First-principles data

| compound | space group | functional | result | expt. |
|---|---|---|---|---|
| orthorhombic HfO2 | Pbcn, No. 60 | r2SCAN shifted to the HSE06 gap | RI at 589 nm (along a) 2.06; n (E ∥ b, λ = 589 nm) 2.02; refractive index n in the crystallographic c direction at λ = 589 nm 2.08 | HfO2 (phase not stated): refractive index 1.95 (infrared), refractive index 2.08 (at 600 nm, 298 K) |
| trigonal KAgMoCl6 | P-31c, No. 163 | r2SCAN+U+rVV10 shifted to the HSE06 gap | index of refraction at 589 nm for light polarized perpendicular to the c-axis 1.86; refractive index n in the crystallographic c direction at λ = 589 nm 1.92 | - |
| monoclinic NiP4O11 | P21/c, No. 14 | r2SCAN+U shifted to the HSE06 gap | principal refractive index at 589 nm (axis inclined 57° to c) 1.59; n (E ∥ b, λ = 589 nm) 1.59; index of refraction at 589 nm along a principal axis tilted 23° from a 1.60 | - |
| trigonal Mg2Al2Te2S3 | P-3m1, No. 164 | r2SCAN+rVV10 shifted to the HSE06 gap | index of refraction at 589 nm for light polarized perpendicular to the c-axis 2.54; refractive index n in the crystallographic c direction at λ = 589 nm 2.47 | - |
| monoclinic Rb3LaPm2Te6 | C2/m, No. 12 | r2SCAN+rVV10 shifted to the HSE06 gap | index of refraction at 589 nm for light polarized perpendicular to the ab-plane 2.57; n (E ∥ b, λ = 589 nm) 2.86; RI at 589 nm (along a) 2.86 | - |
| WMo3Se4S4 | P-6m2 | r2SCAN shifted to the HSE06 gap + spin-orbit coupling | index of refraction at 589 nm for light polarized perpendicular to the c-axis 4.86; refractive index n in the crystallographic c direction at λ = 589 nm 3.37 | - |
| Y3GaS6 | Cmc21 | r2SCAN shifted to the HSE06 gap | RI at 589 nm (along a) 2.54; n (E ∥ b, λ = 589 nm) 2.50; refractive index n in the crystallographic c direction at λ = 589 nm 2.56 | - |
| rhombohedral LaIBrF | R3m, No. 160 | r2SCAN shifted to the HSE06 gap + spin-orbit coupling | index of refraction at 589 nm for light polarized perpendicular to the c-axis 2.04; refractive index n in the crystallographic c direction at λ = 589 nm 2.06 | - |
| orthorhombic BaGdCuTeSe2 | Cmcm, No. 63 | r2SCAN+rVV10 shifted to the HSE06 gap | RI at 589 nm (along a) 2.95; n (E ∥ b, λ = 589 nm) 2.83; refractive index n in the crystallographic c direction at λ = 589 nm 2.99 | - |
| triclinic C20H12FeN8Pt | P-1, No. 2 | r2SCAN+rVV10 shifted to the HSE06 gap | refractive index n at 11° from [010] (λ = 589 nm) 1.83; index of refraction at 589 nm along a principal axis tilted 47° from a 2.02; principal refractive index at 589 nm (axis inclined 40° to c) 2.34 | - |
| monoclinic C15H15ClO6 | P21, No. 4 | r2SCAN+rVV10 shifted to the HSE06 gap | n (E ∥ b, λ = 589 nm) 1.60; principal refractive index at 589 nm (axis inclined 45° to c) 1.68; index of refraction at 589 nm along a principal axis tilted 42° from a 1.77 | - |
| trigonal TlInPaBr6 | P-31c, No. 163 | r2SCAN+rVV10 shifted to the HSE06 gap | index of refraction at 589 nm for light polarized perpendicular to the c-axis 1.93; refractive index n in the crystallographic c direction at λ = 589 nm 1.86 | - |